Task: estimate the r2SCAN+U+rVV10 result for the (010) face of Bi3LaNi4O12 (space group #1) (remark: may be polar).
Answer: surface energy 1.10 J m⁻²

Q: What does DFT (r2SCAN) give for ErFe2Si2 (space group #139) (remark: 4f moments left out)?
A: The maximum on-site magnetic moment is 2.57 μB, the spontaneous magnetization is 0.76 T, the magnitude of the spin polarisation P at the Fermi energy is 9 % and the E(lowest non-FM order) − E(FM) is 40 meV per magnetic atom.

Task: estimate the DFT (r2SCAN) result for a neutral oxygen vacancy (VO) in Ag4O4STe (space group #198) (O-rich regime).
Answer: formation enthalpy 2.50 eV

Task: estimate the DFT (r2SCAN) result for HT-GePtTi (space group #62) (treated as non-magnetic).
Answer: enthalpy of formation -0.84 eV per atom

Task: estimate the DFT (r2SCAN) result for a neutral Au vacancy in Eu2AuPb (space group P4/mmm) (Au-rich).
Answer: formation enthalpy 1.74 eV

Task: estimate the r2SCAN+U+rVV10 result for MnSnI4 (space group C2/m).
Answer: energy barrier for interlayer sliding 1.13 meV Å⁻²

Task: estimate the r2SCAN+rVV10 result for SbSc5Se5 (space group #12).
Answer: shear modulus G 47 GPa and Young's modulus of elasticity 116 GPa

Q: What does DFT (r2SCAN) give for Cu at infinite dilution in TaVW (space group #74)?
A: The E_sol(Cu) is 1.35 eV, the enthalpy of solution of Cu at saturation is 1.35 eV, the relaxation volume of the Cu solute is -4.4 Å³ and the solution enthalpy difference (at saturation minus from the element) is 0.00 eV.

Q: What does r2SCAN+rVV10 give for AsInSeZn (space group #160)?
A: The theoretical density is 5.44 g/cm^3, the formation energy ΔEcp relative to the most competing phases is 49 meV atom⁻¹ and the cohesive energy (E_coh) is 3.06 eV per atom.

Task: estimate the DFT (r2SCAN) result for the (221) surface of Mn3Pd5 (space group Cmmm).
Answer: work function φ 4.57 eV

Task: estimate the DFT (r2SCAN) result for θ-Ni2Si (space group P63/mmc).
Answer: particle elongation (Gibbs–Wulff construction) 1.03, flatness of the Wulff polyhedron 1, area fraction of the dominant facet family in the Wulff shape 36.1 %, weighted surface energy of the Wulff shape 1.94 J m⁻², formation energy at a particle size of 5 nm -0.318 eV per atom and particle sphericity from the Wulff construction 0.96

Experimentally, BaSnO3 (Pm-3m) has an ionisation energy of 7.01 eV and an electron affinity of 3.91 eV.
Task: estimate the r2SCAN+rVV10 result for the (100) face of cubic perovskite barium stannate (atoms: as cut) (remark: from the mean of two faces 2.7 eV apart).
Answer: semi-local DFT ionization potential (IP) 4.76 eV and CBM depth below vacuum (semi-local functional) 3.09 eV

Task: estimate the hybrid DFT (HSE06) result for CaGe4O12Tm2 (space group #125) (remark: 4f levels left out).
Answer: calculated lowest direct bandgap 5.25 eV and calculated band gap with SOC 5.20 eV

Task: estimate the a calculation of effective masses (r2SCAN on HSE06's structure, without spin-orbit coupling) result for chalcopyrite BCuSe2.
Answer: average effective mass of holes 0.62 m_0, smallest principal effective mass of holes 0.47 m_0, maximum eigenvalue of the hole effective-mass tensor 0.73 m_0, DOS effective mass md* for holes 0.60 m_0, separation ΔE between the top valence band and the next lower band at the hole band edge 0.31 eV and minimum splitting between the top two valence bands near the VBM 0.26 eV

Task: estimate the r2SCAN+rVV10 result for LaBi3Te6 (space group R3m).
Answer: enthalpy of formation -0.62 eV per atom

Q: What does r2SCAN+rVV10 give for the (111) face of D03 Ta3W?
A: The work function φ is 4.00 eV.

Q: What does r2SCAN+rVV10 give for Ag3Ga3Hg2Te8 (space group #81)?
A: The shear modulus G is 16 GPa and the Young's modulus of elasticity is 43 GPa.

Q: What does DFT (r2SCAN) give for a neutral iron vacancy (VFe) in Fe5Ga2Si (space group #139) (Fe-rich regime)?
A: The formation enthalpy is 0.97 eV.

Task: estimate the DFT (r2SCAN) result for Ir2Mn (space group #63).
Answer: enthalpy of formation -0.31 eV per atom

Q: What does hybrid DFT (HSE06) give for In20La11LuO48 (space group #22)?
A: The average volume per atom is 14.7 A^3/atom.

Task: estimate the DFT (r2SCAN) result for the (001) face of Ca5Zn3 (space group #140).
Answer: work function φ 3.18 eV

Q: What does DFT (r2SCAN) give for NaNdO2 (space group #141)?
A: The theoretical density is 5.36 g/cm^3 and the formation energy ΔEcp relative to the most competing phases is -96 meV atom⁻¹.

Q: What does DFT (r2SCAN) give for BaPd2Sb2 (space group #129)?
A: The average volume per atom is 24.6 A^3/atom.

Task: estimate the the study of a defect in HSE06 (with r2SCAN+rVV10's lattice and size correction) result for an interstitial chlorine atom (Cl_i) in CdCu2GeSe2Te2 (space group #5).
Answer: depth of the defect donor level from the conduction band edge (HSE06 hybrid functional) 0.37 eV, HSE06 defect acceptor level above the VBM 0.54 eV and distance of the deepest charge transition level from the closer band edge, calculated with HSE06 0.37 eV